In8Se(110) slab [I4/mmm], 16.0 Å thick
functional: HSE
remark: doubtful
work function φ: 3.67 eV

Fe4HfGe6(001) slab [I-42m], 8.6 Å thick
functional: r²SCAN
work function φ: 5.11 eV